DFT results

- amorphous indium gallium zinc oxide with an atomic ratio of In:Ga:Zn = 2:3:1, O atom (neighbours Ga at 1.87 Å (which has 3 O), Ga at 1.89 Å (4 O), Ga at 1.91 Å (4 O); 3.02 Å from the defect) at an O vacancy (charge +1; the missing O was bonded to 1 In and 2 Ga; nearest metals Ga at 1.7 Å, In at 2.1 Å, Ga at 2.6 Å, Ga at 2.6 Å and Ga at 3.4 Å): HSE06 on r2SCAN geometries (remark: a learned potential made the glass; this form is never the stable one in HSE06) s-projected atomic spin population (PAW sphere) 0.007 electrons, p-electron spin moment of the atom within its PAW sphere 0.030 electrons
- low-density amorphous InGaZnO4 (5.53 g/cm³), In atom (neighbours O at 2.11, 2.15, 2.18, 2.21, 2.21 and 2.24 Å; nearest metal Ga at 2.94 Å; 4.65 Å from the defect) at an O vacancy (charge +1; the missing O was bonded to 2 Ga and 3 Zn; nearest metals Ga at 1.6 Å, Zn at 2.3 Å, Zn at 2.4 Å, Ga at 2.4 Å and Zn at 2.4 Å): r2SCAN (remark: a learned potential made the glass; this form is never the stable one in HSE06) s-projected atomic spin population (PAW sphere) 0.003 electrons, p-electron spin moment of the atom within its PAW sphere 0.001 electrons, d component of the site-projected spin magnetisation (PAW sphere) 0.001 electrons
- amorphous In-Ga-Zn oxide (In:Ga:Zn = 4:2:3), Ga atom (neighbours O at 1.82, 1.85 and 1.87 Å; nearest metal In at 3.10 Å; 1.72 Å from the defect) with the most spin in its sphere at an O vacancy (charge +1; the missing O was bonded to 1 In, 1 Ga and 1 Zn; nearest metals Ga at 1.7 Å, In at 2.3 Å, Zn at 2.4 Å, In at 2.9 Å and Zn at 3.2 Å): r2SCAN (remark: a learned potential made the glass; it may ionize in a larger cell; this form is never the stable one in HSE06) s-projected atomic spin population (PAW sphere) 0.088 electrons, p-electron spin moment of the atom within its PAW sphere 0.092 electrons, d component of the site-projected spin magnetisation (PAW sphere) 0.007 electrons
- amorphous indium gallium zinc oxide with an atomic ratio of In:Ga:Zn = 1:1:2, In atom (neighbours O at 2.09, 2.16, 2.16, 2.31 and 2.57 Å; nearest metal Ga at 3.18 Å; 2.05 Å from the defect) with the most spin in its sphere at an O vacancy holding one H (charge 0; as H on metal; the missing O was bonded to 1 In, 1 Ga and 2 Zn; nearest metals In at 2.0 Å, In at 2.0 Å, Zn at 2.1 Å, Ga at 2.6 Å and Zn at 3.3 Å): r2SCAN (remark: a learned potential made the glass; it may ionize in a larger cell; this form is never the stable one in HSE06) s-projected atomic spin population (PAW sphere) 0.064 electrons, p-electron spin moment of the atom within its PAW sphere 0.038 electrons, d component of the site-projected spin magnetisation (PAW sphere) 0.009 electrons
- amorphous indium gallium zinc oxide with an atomic ratio of In:Ga:Zn = 2:1:2, O atom (neighbours Zn at 1.88 Å (which has 3 O), In at 2.06 Å (4 O), In at 2.13 Å (6 O); 2.95 Å from the defect) at an O vacancy (charge +1; the missing O was bonded to 1 In, 1 Ga and 1 Zn; nearest metals Zn at 1.8 Å, In at 1.9 Å, Ga at 2.4 Å, Zn at 3.0 Å and In at 3.3 Å): LAK on r2SCAN geometries (remark: a learned potential made the glass; this form is never the stable one in HSE06) s-projected atomic spin population (PAW sphere) 0.007 electrons, p-electron spin moment of the atom within its PAW sphere 0.097 electrons
- amorphous indium gallium zinc oxide with an atomic ratio of In:Ga:Zn = 1:4:1, In atom (neighbours O at 2.01, 2.04, 2.16, 2.17 and 2.38 Å; nearest metal Ga at 3.00 Å; 2.17 Å from the defect) at an O vacancy (charge +1; the missing O was bonded to 1 In and 2 Ga; nearest metals Ga at 1.8 Å, Ga at 1.9 Å, In at 2.2 Å, Ga at 3.0 Å and Ga at 3.2 Å): r2SCAN (remark: a learned potential made the glass; this form is never the stable one in HSE06) s-projected atomic spin population (PAW sphere) 0.005 electrons, p-electron spin moment of the atom within its PAW sphere 0.004 electrons, d component of the site-projected spin magnetisation (PAW sphere) 0.004 electrons
- amorphous indium gallium zinc oxide with an atomic ratio of In:Ga:Zn = 5:1:6, O atom (neighbours Zn at 1.96 Å (which has 4 O), In at 2.11 Å (6 O), Zn at 2.13 Å (5 O), In at 2.14 Å (4 O); 3.0 Å from the defect) at an O vacancy (charge +1; the missing O was bonded to 3 In and 1 Zn; nearest metals Zn at 1.8 Å, In at 2.3 Å, In at 2.5 Å, In at 2.8 Å and In at 2.9 Å): HSE06 on r2SCAN geometries (remark: a learned potential made the glass; it may ionize in a larger cell; this form is never the stable one in HSE06) s-projected atomic spin population (PAW sphere) 0.008 electrons, p-electron spin moment of the atom within its PAW sphere 0.072 electrons
- amorphous Ga-Zn mixed oxide with a molar Ga-to-Zn ratio of 5:1, Ga atom (neighbours O at 1.87, 1.91, 1.96 and 2.02 Å; H at 1.75 Å; nearest metal Ga at 2.95 Å; 1.75 Å from the defect) at an O vacancy holding one H (charge 0; as H on metal; the missing O was bonded to 3 Ga; nearest metals Ga at 1.3 Å, Ga at 1.7 Å, Ga at 2.8 Å, Ga at 3.3 Å and Ga at 3.5 Å): r2SCAN (remark: a learned potential made the glass; this form is never the stable one in HSE06) s-projected atomic spin population (PAW sphere) 0.041 electrons, p-electron spin moment of the atom within its PAW sphere 0.041 electrons, d component of the site-projected spin magnetisation (PAW sphere) 0.010 electrons